DFT results

Calculations on the gas-phase dissociative ionization e⁻ + AlCl(SMe) → Al(SMe)⁺ + Cl + 2 e⁻ with B2GP-PLYP-D3(BJ)//ωB97X-D3(BJ) (remark: not checked against measurements) yield a thermochemical threshold at 0 K of 11.47 eV. Calculations on the gas-phase dissociative ionization e⁻ + AlMe2(GeH3) → AlMe2⁺ + GeH3 + 2 e⁻ with CCSD(T)//ωB97X-D3(BJ) (remark: not checked against measurements) yield a thermochemical threshold at 0 K of 9.20 eV.